First-principles data

Compound; Symmetry; Case; Theory; Remark; Result
iron monosilicide; -; (110) slab, ~14 Å thick; DFT-PBEsol; -; DOS within ~0.2 eV of EF 0.401 states/eV per atom
indium monobismuthide(1 0 0) surface; P4/nmm; film thickness 7.3 Å; r2SCAN+D3(BJ); doubtful; DOS within ~0.2 eV of EF 0.491 states/eV per atom
CoNi2Zn; R-3m; -; hybrid DFT (HSE06); -; "DOS within ~0.2 eV of EF 0.495 states/eV per atom; spin polarisation of the electronic states near the Fermi level -53.99 %; largest atomic spin magnetic moment 2.121 μB"
Sc3Ir2Ni(1 0 1) surface; P4/mmm; film thickness 12.0 Å; DFT (r2SCAN); -; DOS within ~0.2 eV of EF 0.408 states/eV per atom
BaSr2In3(1 1 0) surface; P4/mmm; film thickness 8.6 Å; DFT (r2SCAN); -; DOS within ~0.2 eV of EF 0.841 states/eV per atom
AgIn5; -; (010) film, about 13 Å thick, with Pb for the outermost In; DFT-PBEsol; doubtful; DOS within ~0.2 eV of EF 0.485 states/eV per atom
TaVN; P3m1; (11-20) surface, 6.0 Å film; optPBE-vdW; -; DOS within ~0.2 eV of EF 0.907 states/eV per atom
Sc3FeGa3Sn2(10-10) surface; P-62m; film thickness 6.0 Å; DFT (LDA); -; DOS within ~0.2 eV of EF 0.700 states/eV per atom
Ti3Ir(1 1 0) surface; Fm-3m; film thickness 4.4 Å; rev-vdW-DF2; -; DOS within ~0.2 eV of EF 1.884 states/eV per atom
RhAuGa3; C2/m; -; DFT-PBEsol; -; "DOS within ~0.2 eV of EF 0.358 states/eV per atom; Voigt–Reuss–Hill shear modulus 32.02 GPa; modulus of elasticity (Hill average) 87.78 GPa; Poisson's ratio νH in the Hill approximation 0.371; longitudinal sound speed in the polycrystalline material 3.900 km/s; transverse elastic wave velocity in the polycrystal 1.768 km/s"
NiAu; -; (001) slab, roughly 14 Å in thickness, outermost Au sites occupied by Pd; DFT (r2SCAN); -; "DOS within ~0.2 eV of EF 0.634 states/eV per atom; spin polarisation of the electronic states near the Fermi level -47.47 %; largest atomic spin magnetic moment 0.903 μB"
MoNi2Al(1 1 0) surface; P4/mmm; film thickness 7.6 Å; r2SCAN+rVV10; -; DOS within ~0.2 eV of EF 0.770 states/eV per atom
Y3Ni2AuIn3; P-62m; (10-10) surface, 19.5 Å film; hybrid DFT (HSE06); doubtful; DOS within ~0.2 eV of EF 0.466 states/eV per atom
ScZrSe; -; (101) slab, ~10 Å thick, indexed on the ordered crystal's axes, outermost Sc replaced by Y; DFT-PBEsol; -; DOS within ~0.2 eV of EF 0.928 states/eV per atom
Hf5N4; I4/m; -; r2SCAN+D3(BJ); -; DOS within ~0.2 eV of EF 0.411 states/eV per atom
Mo3IrPt2; P2/m; (100) surface, 14.6 Å film; hybrid DFT (HSE06); -; DOS within ~0.2 eV of EF 0.520 states/eV per atom